Calculated properties

At the LDA level, the (11-20) surface of CoNi (space group P-6m2) (4.9 Å film) shows a density of states within about 0.2 eV of the Fermi level of 1.568 states/eV per atom, a spin polarisation near the Fermi level of -74.93 % and a largest spin moment on one atom of 1.851 μB.

According to r2SCAN+rVV10, the (1 1 0) surface of monoclinic Ni3Te2Se4 (space group C2/m) (3.6 Å thick layer) (remark: doubtful: the average over energy may be far from the value at the Fermi level itself, and can even change the other way) has a density of states within about 0.2 eV of the Fermi level of 0.536 states/eV per atom.

According to HSE06+D3(BJ), a sheet of Zr2TaSe6 (space group R-3) (2 layers) (remark: doubtful: the average over energy may be far from the value at the Fermi level itself, and can even change the other way) has a density of states within about 0.2 eV of the Fermi level of 0.354 states/eV per atom.

At the PBEsol level, the (10-11) surface of Co3Cu2 (space group R-3m) (8.5 Å film) shows a density of states within about 0.2 eV of the Fermi level of 0.876 states/eV per atom, a spin polarisation near the Fermi level of -62.53 % and a largest spin moment on one atom of 1.830 μB.

At the LDA level, cubic intermetallic TiVRhGa (space group F-43m) shows a density of states within about 0.2 eV of the Fermi level of 0.341 states/eV per atom, a mean Fermi velocity of 2.091 10⁵ m/s, a spin polarisation near the Fermi level of -58.90 % and a largest spin moment on one atom of 2.015 μB.

At the r2SCAN+rVV10 level, the (0001) surface of hexagonal intermetallic Au3Ag (space group P6_3/mmc) (4.8 Å thick layer) (remark: doubtful) shows a density of states within about 0.2 eV of the Fermi level of 0.192 states/eV per atom.

According to BEEF-vdW, the (110) surface of Fr3Bi (space group Fm-3m) (13.3 Å film) (remark: doubtful) has a density of states within about 0.2 eV of the Fermi level of 0.897 states/eV per atom.

According to SOGGA, the (11-20) surface of trigonal intermetallic RhCu2Al3 (space group P-3m1) (4.2 Å thick layer) (remark: doubtful) has a density of states within about 0.2 eV of the Fermi level of 0.390 states/eV per atom.

According to LDA, the (10-11) surface of D019 WIr3 (space group P63/mmc) (6.4 Å film) (remark: doubtful) has a density of states within about 0.2 eV of the Fermi level of 0.927 states/eV per atom.

At the PBEsol level, the (1 1 0) surface of tetragonal intermetallic FePt5 (space group P4/mmm) (5.8 Å thick layer) shows a density of states within about 0.2 eV of the Fermi level of 1.357 states/eV per atom, a spin polarisation near the Fermi level of -5.89 % and a largest spin moment on one atom of 3.221 μB.

At the r2SCAN level, orthorhombic intermetallic Ba3Al2Sn2 (space group Immm) shows a density of states within about 0.2 eV of the Fermi level of 0.328 states/eV per atom.

At the HSE12s level, the (0 0 1) surface of tetragonal manganese gallium germanide (MnGaGe) (space group I4/mmm) (11.5 Å thick layer) shows a density of states within about 0.2 eV of the Fermi level of 0.403 states/eV per atom and a largest spin moment on one atom of 4.236 μB.

According to r2SCAN, the (0 0 1) surface of orthorhombic intermetallic IrAl2 (space group Cmcm) (17.8 Å thick layer) has a density of states within about 0.2 eV of the Fermi level of 0.260 states/eV per atom.

At the r2SCAN level, tetragonal calcium copper arsenide (CaCuAs) (space group I4_1md) shows a density of states within about 0.2 eV of the Fermi level of 0.240 states/eV per atom.

According to HSE06, the (0 0 1) surface of orthorhombic zirconium nickel germanide (ZrNiGe) (space group Pnma) (7.3 Å thick layer) has a density of states within about 0.2 eV of the Fermi level of 0.451 states/eV per atom.

According to LDA, a thin (010)-oriented layer of nickel silicide (Ni5Si) (~11 Å thick, outermost Ni replaced by Pt) has a density of states within about 0.2 eV of the Fermi level of 1.227 states/eV per atom and a largest spin moment on one atom of 0.003 μB.

At the PBEsol level, the (1 0 0) surface of orthorhombic intermetallic Ag4Cu (space group Cmcm) (4.0 Å thick layer) (remark: doubtful) shows a density of states within about 0.2 eV of the Fermi level of 0.400 states/eV per atom.

At the PBEsol level, the (1 0 1) surface of tetragonal intermetallic Pd3Al (space group I4/mcm) (4.4 Å thick layer) shows a density of states within about 0.2 eV of the Fermi level of 0.716 states/eV per atom.

At the r2SCAN level, the (10-10) surface of hexagonal intermetallic CuIn (space group P6/mmm) (15.3 Å thick layer) (remark: doubtful) shows a density of states within about 0.2 eV of the Fermi level of 0.355 states/eV per atom.

According to PBEsol, a (100) film of Sr2CoPtO6 (about 8 Å thick) has a density of states within about 0.2 eV of the Fermi level of 0.590 states/eV per atom, a spin polarisation near the Fermi level of -36.53 % and a largest spin moment on one atom of 1.948 μB.

At the LDA level, the (1 0 0) surface of orthorhombic intermetallic Co2Pt (space group Pnma) (10.3 Å thick layer) shows a density of states within about 0.2 eV of the Fermi level of 1.195 states/eV per atom, a spin polarisation near the Fermi level of -64.69 % and a largest spin moment on one atom of 1.933 μB.

According to r2SCAN, the (1 0 1) surface of tetragonal intermetallic Ti2Co2Pd (space group P4/mbm) (7.9 Å thick layer) has a density of states within about 0.2 eV of the Fermi level of 0.748 states/eV per atom.

At the r2SCAN+rVV10 level, trigonal intermetallic SrAu2AgAl2 (space group P-3m1) shows a density of states within about 0.2 eV of the Fermi level of 0.324 states/eV per atom.

At the HSE06 level, the (1 1 0) surface of monoclinic intermetallic TaNb2W8 (space group C2/m) (9.3 Å thick layer) shows a density of states within about 0.2 eV of the Fermi level of 0.613 states/eV per atom.